Compound; Space group; System; Functional; Remark; Result
2H-WSe2; P63/mmc; Nb on W's site next to a vacancy of Se, 2H polytype, at the measured lattice, charge -1, atom: W with 5 Se at 2.50 to 2.54 Å and 1 Nb at 3.11 Å, 2.5 Å from the defect; r²SCAN; -; "Bader charge of W (ground state) 0.84 e; change in the Bader charge of W (from the perfect crystal) -0.24 e"
bare amorphous Al2O3; -; "W atom (in F5W; bonded to 5 F, and to 2 O of the surface) of reacted WF6 (split into F5W (on Al and O) and F (on Al)), coverage 0.90 per nm²"; r²SCAN on r²SCAN+rVV10 geometries; "one small patch, and a learned potential made the glass; other products may be lower; less sure, as electrons probably drifted into a level that the hole pulls down"; "Bader charge of W (with the core hole, counting its charge) 3.07 e; adsorbate's gain of Bader electrons with the core hole (which overstates the charge transfer) 0.74"
bare Mo(110); -; W atom (bonded to 5 Cl, and to 2 Mo of the surface) of intact adsorbed WCl5, coverage 0.89 per nm²; r²SCAN on r²SCAN+rVV10 geometries; at best metastable, as a reacted form is lower; "Bader charge of W (ground state) 1.26 e; Bader charge of W (with the core hole, counting its charge) 0.84 e; adsorbate's gain of Bader electrons with the core hole (which overstates the charge transfer) 1.23"
orthorhombic Hf0.5Zr0.5O2 between W(001) electrodes; -; "W atom (bonded to 1 H at 1.85 Å and 10 W at 2.74 to 3.23 Å; bonded to the added H; 3.1 Å into the electrode from the electrode's outer plane that the polarization points away from) at interstitial H (3.0 Å into the electrode from the electrode's outer plane that the polarization points towards) in a stack"; r²SCAN; one small model of the interface; Bader charge of W (ground state) 0.11 e
W(110)-(2×1)-O (θ = 1/2, 3-fold hollow sites); -; "surface W atom (bonded to 2 O and 10 W, and to O and Ru of the adsorbate; 1.0 Å below the adsorbate-free surface's top heavy atom; W-O 2.07 to 2.08 Å, W-W 2.66 to 3.57 Å, W-adsorbate O 2.15 Å, W-adsorbate Ru 2.54 Å) beside reacted RuO4 (split into O2Ru (on W) and 2 × O (on W)), adsorbate coverage of 0.88 per nm²"; r²SCAN on r²SCAN+rVV10 geometries; other products may be lower; "Bader charge of W (ground state) 0.97 e; Bader charge of W (with the core hole, counting its charge) 0.43 e"
AlN(10-10) with one NH₂ on each surface Al atom and one H on each surface N atom; -; W atom (bonded to 6 F, and to N of the surface) of intact adsorbed WF6, adsorbate coverage of 1.08 per nm²; r²SCAN on r²SCAN+rVV10 geometries; "at best metastable, as a reacted form is lower; a bond of the surface opens; less sure, as electrons probably drifted into a level that the hole pulls down"; "Bader charge of W (with the core hole, counting its charge) 3.05 e; adsorbate's gain of Bader electrons with the core hole (which overstates the charge transfer) 0.52"
tungsten interstitial in amorphous LaAlO₃; -; defect charge 0, energetically preferred site of each cell, arithmetic mean over cells; r²SCAN; a learned potential made the glass; "Bader charge of W 0.31 e; net spin moment 0.0 μB"